Calculated properties

Q: What does HSE06 hybrid DFT give for a (101̄0)-oriented surface of Mg₃La₃Pd₂In (P6̄2m, no. 189) (t_film = 6.5 Å) (remark: doubtful: it includes the strain energy of another functional's geometry)?
A: The surface energy σ is 0.97 J/m^2.

Q: What does GGA-PBEsol give for a (100)-oriented surface of V₃P (I4̄, no. 82) (t_film = 11.6 Å)?
A: The surface energy σ is 2.91 J/m^2.

Q: What does HSE06 hybrid DFT give for a (112̄0)-oriented surface of Cd₃ZnS₂Te₂ (P3m1, no. 156) (t_film = 10.7 Å)?
A: The surface energy σ is 0.21 J/m^2.

Task: estimate the r2SCAN+SOC result for a (110)-oriented surface of Pd₅Zn₄Al (P4/mmm, no. 123) (t_film = 6.6 Å) (remark: doubtful: it includes the strain energy of another functional's geometry).
Answer: surface energy σ 1.32 J/m^2

Q: What does r2SCAN meta-GGA give for a (101̄0)-oriented surface of Cs₃Cl₂Br (P3̄m1, no. 164) (t_film = 12.8 Å)?
A: The surface energy σ is 0.30 J/m^2.

Q: What does HISS give for the (001) surface of Pd8AuIn2 (Immm) (12.0 Å film) (remark: doubtful: it includes the strain energy of another functional's geometry)?
A: The surface energy σ is 1.48 J/m^2.

Q: What does DFT-LDA give for a (001)-oriented surface of Pt₄NiCu₄ (I4/mmm, no. 139) (t_film = 3.7 Å) (remark: doubtful: it includes the strain energy of another functional's geometry)?
A: The surface energy σ is 2.63 J/m^2.

Task: estimate the EAM (force field) result for a (0001)-oriented surface of hexagonal ZrPt₃ (t_film = 11.5 Å).
Answer: surface energy σ 1.77 J/m^2

Task: estimate the PET-MAD-S 1.6+D3(BJ) (machine-learned potential) result for the (110) surface of ThIrBi (F-43m) (7.2 Å film).
Answer: surface energy σ 1.31 J/m^2

Task: estimate the GGA-PBEsol result for a (101̄0)-oriented surface of SrSiV₂O₈ (P3̄, no. 147) (t_film = 9.2 Å).
Answer: surface energy σ 0.74 J/m^2

Task: estimate the r2SCAN meta-GGA result for a (112̄0)-oriented surface of Y₄RuCu₂Zn (R3̄m, no. 166) (t_film = 4.9 Å).
Answer: surface energy σ 1.10 J/m^2

Task: estimate the r2SCAN+rVV10 result for a (110)-oriented surface of RuPtNi₂Al₄ (P4mm, no. 99) (t_film = 8.5 Å).
Answer: surface energy σ 1.94 J/m^2

Task: estimate the BEEF-vdW result for a (110)-oriented surface of LaCu₂SnSb (P4/nmm, no. 129) (t_film = 6.6 Å) (remark: doubtful: it includes the strain energy of another functional's geometry).
Answer: surface energy σ 0.82 J/m^2

Task: estimate the SevenNet-0 (machine-learned potential) result for a (010)-oriented surface of Sr₂ScNbO₆ (P2₁/c, no. 14) (t_film = 5.7 Å).
Answer: surface energy σ 0.89 J/m^2

Q: What does HSE06 hybrid DFT give for the (11-20) surface of Sc2AuGa3 (P3m1) (8.6 Å film) (remark: doubtful: it includes the strain energy of another functional's geometry)?
A: The surface energy σ is 1.45 J/m^2.

Q: What does HSE06 hybrid DFT give for a (001)-oriented surface of SrZn (Pnma, no. 62) (t_film = 12.4 Å) (remark: doubtful: it includes the strain energy of another functional's geometry)?
A: The surface energy σ is 0.51 J/m^2.

Task: estimate the Stillinger-Weber (force field) result for a (010)-oriented surface of HgZn₂SSe₂ (Imm2, no. 44) (t_film = 8.1 Å).
Answer: surface energy σ 0.85 J/m^2

Task: estimate the BEEF-vdW result for a (112̄0)-oriented surface of Au₄In₃Sb₃ (P3m1, no. 156) (t_film = 9.1 Å) (remark: doubtful: it includes the strain energy of another functional's geometry).
Answer: surface energy σ 0.41 J/m^2

Q: What does PET-OMat-S (machine-learned potential) give for a (100)-oriented surface of BeHgS₂ (Pmn2₁, no. 31) (t_film = 3.7 Å)?
A: The surface energy σ is 0.16 J/m^2.

Task: estimate the DFT-LDA result for a (101)-oriented surface of rutile SnO₂ (P4₂/mnm, no. 136) (t_film = 5.3 Å) (remark: doubtful: it includes the strain energy of another functional's geometry).
Answer: surface energy σ 1.78 J/m^2

Q: What does GGA-PBEsol give for a (112̄0)-oriented surface of Hf₄AlC₂Se (P6̄m2, no. 187) (t_film = 5.0 Å)?
A: The surface energy σ is 2.40 J/m^2.

Q: What does BEEF-vdW give for a (001)-oriented surface of Ir₂Ni₈Zn (C2/m, no. 12) (t_film = 10.9 Å) (remark: doubtful: it includes the strain energy of another functional's geometry)?
A: The surface energy σ is 2.54 J/m^2.

Task: estimate the OFR2 result for a (110)-oriented surface of VCr (Imma, no. 74) (t_film = 5.8 Å) (remark: doubtful: it includes the strain energy of another functional's geometry).
Answer: surface energy σ 3.49 J/m^2

Q: What does r2SCAN meta-GGA give for a (100)-oriented surface of WRh₈ (I4/mmm, no. 139) (t_film = 8.1 Å)?
A: The surface energy σ is 2.65 J/m^2.

Task: estimate the EAM (force field) result for a (0001)-oriented surface of MoPt₃Ni₃ (P6₃/m, no. 176) (t_film = 10.7 Å).
Answer: surface energy σ 2.20 J/m^2

Task: estimate the HSE12s+SOC result for a (110)-oriented surface of LaSc₂Al₃ (P4/mmm, no. 123) (t_film = 4.9 Å) (remark: doubtful: it includes the strain energy of another functional's geometry).
Answer: surface energy σ 1.09 J/m^2

Q: What does SevenNet-0 (machine-learned potential) give for a (100)-oriented surface of TiMo₂Al₂ (P4/mbm, no. 127) (t_film = 10.1 Å)?
A: The surface energy σ is 1.76 J/m^2.

Task: estimate the GGA-PBEsol result for the (11-20) surface of HgZn3STe3 (P3m1) (10.6 Å film).
Answer: surface energy σ 0.11 J/m^2

Task: estimate the r2SCAN+SOC result for the (001) surface of RbAgS3 (C2/c) (7.0 Å film) (remark: doubtful: it includes the strain energy of another functional's geometry).
Answer: surface energy σ 0.13 J/m^2

Task: estimate the GGA-PBEsol result for a (112̄0)-oriented surface of TaSnSe₂ (P6̄m2, no. 187) (t_film = 8.5 Å).
Answer: surface energy σ 0.97 J/m^2

Task: estimate the vdW-DF2 result for a (010)-oriented surface of ZrRhGe (Pnma, no. 62) (t_film = 8.0 Å) (remark: doubtful: it includes the strain energy of another functional's geometry).
Answer: surface energy σ 1.51 J/m^2

Q: What does r2SCAN meta-GGA give for the (100) surface of LaRhNiAl2 (P4/nmm) (8.5 Å film)?
A: The surface energy σ is 1.51 J/m^2.